When SnP2Se6 (space group R3) is calculated with r2SCAN+rVV10, the bulk modulus is 22 GPa. When monoclinic manganese(IV) selenite (space group P21/c) is calculated with r2SCAN+U, the largest local moment is 2.62 μ_B, the net magnetization is 0.28 T and the ferromagnetic stabilization energy relative to the lowest competing magnetic order is 3 meV per magnetic atom. When hexagonal In3La3Pd2 (space group P-62m) is calculated with r²SCAN, the V/N is 26.6 Å^3/atom. We ran r²SCAN on rhombohedral Ga3MgPt3 (space group R-3) and found that its mass density is 11.93 g/cm3, its ΔE vs. competing phases is 26 meV atom⁻¹, its cohesive energy per atom is 4.60 eV atom⁻¹ and its electronic density of states at the Fermi level N(E_F) is 0.25 per eV per atom. When triclinic Fe13Ge2 (space group P-1) is calculated with r²SCAN, the largest local moment is 2.81 μ_B, the net magnetization is 2.17 T, the spin polarization ratio at the Fermi energy (absolute value) is 32 % and the ferromagnetic stabilization energy relative to the lowest competing magnetic order is 77 meV per magnetic atom. We ran r²SCAN on the (0001) surface of TlLaS2 (space group R-3m) and found that its surface energy γ is 0.17 J/m². We ran r²SCAN on hexagonal BaMg3Zn2 (space group P6/mmm) and found that its E_form is -0.13 eV atom⁻¹. We ran r²SCAN on trigonal O8Pb3Sn (space group P3221) and found that its E_form is -0.84 eV atom⁻¹. We ran r²SCAN on monoclinic BiO6ScSr2 (space group P21/c) and found that its G is 78 GPa and its elastic modulus is 197 GPa. When rhombohedral N3PTh3 (space group R3m) (temperature: 600, bands: hse06, doping: 19) is calculated with Boltzmann transport at a constant relaxation time (r2SCAN's bands fitted to HSE06's, with spin-orbit coupling), the p-type Seebeck coefficient S (10¹⁹ cm⁻³, 600 K, CRTA) is 409 μV K⁻¹, the m*_cond (10¹⁹ holes/cm³, 600 K) is 1.04 m₀, the p-type complexity factor N_v*K* at 600 K and p = 10¹⁹ cm⁻³ is 1.2, the p-type PF_max (600 K, τ = 10 fs) is 26.2 μW/(cm K²), the best-axis power factor S²σ at optimal hole doping at 600 K for a relaxation time of 10 fs is 38.2 μW/(cm K²) and the best-to-worst-axis S²σ ratio at 600 K, at the hole concentration that maximizes the best-axis S²σ is 17.1. We ran r²SCAN on orthorhombic O6P2Pd (space group Pmna) and found that its mass density is 3.59 g/cm3, its ΔE vs. competing phases is -45 meV atom⁻¹ and its cohesive energy per atom is 4.95 eV atom⁻¹. When orthorhombic In5Pd2Sc4 (space group Pbam) is calculated with r²SCAN, the E_form is -0.64 eV atom⁻¹. We ran HSE06 on cubic scandia and found that its net spin moment is 0.00 Bohr magnetons per atom. When tetragonal Fe3GeMn2 (space group I41/amd) is calculated with r²SCAN, the width of the energy window where the principal components of Re ε differ in sign is 0.00 eV, the CIELAB chroma is 7, the L* is 78.7, the a* (+ red, − green) is -1, the colour coordinate b* is 7 and the plasma energy (minimum over polarisation directions) is 4.26 eV. When the (110) cubic AlPaPt2 surface (space group Fm-3m) is calculated with r²SCAN (remark: perhaps lowered by a distortion), the surface energy γ is 1.08 J/m². We ran r2SCAN+rVV10 on monoclinic As4CdGa4S (space group Cm) and found that its G is 39 GPa and its elastic modulus is 100 GPa.